DFT results

As measured, Al1 Be1 H1 O5 Si1 (P21/c) has a formation enthalpy of -2533 kJ/mol (euclase, 298 K).
Q: What does HSE06+D3 give for Al1 Be1 H1 O5 Si1 in P21/c, no. 14?
A: The formation energy per atom is -2.72 eV atom⁻¹.

Task: estimate the PBE+D3 result for Cu2 O5 S2 Sc2 Sr3 in I4/mmm, no. 139.
Answer: formation energy per atom -2.49 eV atom⁻¹

In the lab, Mo5Si3 (I4/mcm) shows a formation enthalpy of -285 kJ/mol (298 K).
Task: estimate the optB88-vdW result for D8m Mo5Si3.
Answer: formation energy per atom -0.30 eV atom⁻¹

Q: What does HSE06+D3 give for thio-LISICON Li4GeS4?
A: The formation energy per atom is -1.24 eV atom⁻¹.